CsYMn$_{2}$O$_{6}$ (space group P$\bar{6}$m2, No. 187)
functional: DFT (PBE)
magnetic moment: 0.6 μB per atom